Formula	Symmetry	Theory	Result
AlTaCl₈	Cmcm, no. 63	r²SCAN+rVV10	calculated band-gap energy 3.0 eV
Mg₂Au	Pnma, no. 62	r²SCAN	colour parameter L* 91; redness (a*) -1; b* (CIELAB color) 4; chroma C* 4
C₃H₆Cl₄CuN₂O	P2₁/c, no. 14	r²SCAN+rVV10	Bader partial charge averaged over Cu sites 1.07 e; Bader partial charge averaged over C sites 0.71 e; Bader partial charge averaged over O sites -1.20 e; Bader partial charge averaged over N sites -1.32 e; Bader partial charge averaged over H sites 0.45 e; Bader partial charge averaged over Cl sites -0.50 e
BaTeO₄	I4₁/a, no. 88	r²SCAN	O 2p PDOS per atom integrated over occupied states 5.1; O 2p-band center vs. VBM (occupied states) -1.40 eV
Y₅Sn₄	P6₃/mcm, no. 193	r²SCAN	average Bader volume of Y 18.3 Å^3; average Bader volume of Sn 39.4 Å^3
AgAsS₂	C2/c, no. 15	r²SCAN	energy separation between the two highest valence bands 0.12 eV
NiMn₂Se₅	Cmcm, no. 63	r²SCAN+rVV10	average Bader volume of Ni 11.9 Å^3; average Bader volume of Mn 10.2 Å^3; average Bader volume of Se 26.8 Å^3
La₂Co₂Al	C2/c, no. 15	r²SCAN	(ρλ)_max (worst transport axis) 40.0 ×10⁻¹⁶ Ω m²